Calculated properties

NbRb$_3$S$_2$Te$_2$ (Fmm2) | DFT-r2SCAN | calculated band gap 1.80 eV
AgIr$_4$Rh$_2$ (Amm2) | r²SCAN+SOC (remark: doubtful: it includes the strain energy of another functional's geometry) | formation energy 0.17 eV/atom
germanium monoxide (GeO) (Imm2), two-dimensional structure, 1 layer | r²SCAN+rVV10 | mean electron effective mass 0.61 m_e
Ni$_7$Ta (P-6m2), Pd at the Ni position (site 1 of 3), 1 in 21 | OFR2 | density of states within about 0.4 eV of the Fermi level 1.413 states/eV per atom
Sn2SiGe4C (Pm) | DFT-r2SCAN | mean distance from Ge to its nearest neighbour 2.329 Å | mean distance from Si to its nearest neighbour 1.938 Å
Mg3N2 (Ia-3) | DFT-PBEsol | formation energy -0.81 eV/atom; vs expt.: formation enthalpy -0.956 eV/atom (298 K)
Cl$_6$CsV (F-43m), Sn at the vanadium position, 1 in 4 | DD-PBE0 | calculated widest gap near the Fermi level 1.808 eV | largest spin moment on one atom 0.114 μB
Ti5Te (Cmmm) | DFT-PBEsol | density of states within about 0.4 eV of the Fermi level 1.295 states/eV per atom
Hf4AuGeN2 (P-6m2), Ga substituting for Au, 1 in 4 | DFT-PBEsol (remark: doubtful) | density of states within about 0.4 eV of the Fermi level 0.385 states/eV per atom
OS$_3$Sc$_2$Sr (Cmc2$_1$) | DFT-r2SCAN | formation energy -2.55 eV/atom
Hf5Mn4Ga (P4/mmm) | DFT-r2SCAN | formation energy -0.12 eV/atom
Ag$_2$RuSc$_3$ (P4/mmm), (110) face, 6.9 Å film | DFT-HSE06 (remark: doubtful: it includes the strain energy of another functional's geometry) | surface energy 1.49 J/m2
BGaNP (Pmc2$_1$), Si at the B position, 1 in 8 | DFT-HSE06 | calculated widest gap near the Fermi level 0.840 eV | calculated gap between filled and empty levels 0.000 eV
CsLiCl2 (P4/nmm), (001) surface, 9.4 Å film | PBEsol+D3 | electron affinity 1.06 eV
MoGeSi (P4/mmm), Pb substituting for Mo (next to 8 Ge and 2 Si), 1 in 8 | DFT-PBEsol | density of states within about 0.4 eV of the Fermi level 0.355 states/eV per atom
CaGa4O7 (C2/c) | optB86b-vdW (remark: doubtful: it includes the strain energy of another functional's geometry) | formation energy -2.26 eV/atom
RuSn$_3$Y (I4mm), (100) face, 4.7 Å film | DFT-HSE06 (remark: doubtful: it includes the strain energy of another functional's geometry) | surface energy 0.83 J/m2
AlAsB$_3$P$_3$ (Pm), neutral As vacancy defect, 32-atom cell | LAK | net spin moment of the cell 0.927 μB | largest spin moment on one atom 0.290 μB
MgPt$_2$Y (Fm-3m), neutral Y-on-Pt antisite, 32-atom cell, from the pure elements | DFT-PBEsol (remark: doubtful) | formation energy 2.10 eV
ZrPtSi (P-62m), (10-10) surface, 20.8 Å film | r²SCAN+D3(BJ) | calculated band gap 0.00 eV
Sc3NbO (R-3m), Ta substituting for Nb, 1 in 7 | DFT-r2SCAN | density of states within about 0.4 eV of the Fermi level 1.054 states/eV per atom
rhombohedral AgInPd2Sc4 (R-3m), neutral Sc-on-In antisite (Sc(In)), 32-atom supercell, referenced to the pure elements | r²SCAN+SOC (remark: doubtful: it includes the strain energy of another functional's geometry) | formation energy 1.75 eV
Al$_4$MoNb$_3$ (I4mm) | r²SCAN+SOC | density of states within about 0.4 eV of the Fermi level 0.651 states/eV per atom | energy of mixing from MoAl and NbAl in the P4/nmm structure 6.771 meV/atom
Pt$_9$Sn$_2$Zn (P4/mmm), Bi at the Sn position, 1 in 8 | optB88-vdW | density of states within about 0.4 eV of the Fermi level 0.514 states/eV per atom
Si2Ge3C3 (Cm) | DFT-PBEsol | volume 13.7 Å³/atom
Ge$_2$La$_2$Sc (P4/mbm), (100) face, 7.5 Å film | DFT-r2SCAN | mean distance to the nearest neighbour 2.845 Å | distance between the film's outermost nuclei 6.415 Å | shortest distance between two atoms 2.583 Å
Au$_4$InSi (P-1), (100) face, 8.9 Å film | SG4 (remark: doubtful: the cells may differ in a second way, such as a distortion that only some of them made, so their differences needn't come from the stated change) | work function 4.64 eV
Ge2Si5 (I-4m2), neutral Ge interstitial, 70-atom cell, Ge-rich | DFT-PBEsol (remark: doubtful) | formation energy 3.22 eV
Ge$_4$S$_2$SeTe (R3m), neutral S-on-Se antisite, 32-atom cell, from the pure elements | DFT-PBEsol (remark: doubtful: it relaxed to a cell whose proportions differ from the given one's by over 8%) | formation energy -0.04 eV
Si$_4$TaZr$_5$ (P4/m), neutral interstitial Si, 30-atom cell, from the pure elements | MACE-MPA-0 (machine-learned potential) | formation energy 0.89 eV
RbK3Cu2As2 (Pm), neutral Rb vacancy, 32-atom cell | DFT-HSE06 (remark: doubtful) | net spin moment of the cell 1 μB
TaW3Se5Te3 (P3m1), As substituting for Se (site 1 of 5), 1 in 15 | rev-vdW-DF2 (remark: doubtful: it includes the strain energy of another functional's geometry) | substitution energy 1.35 eV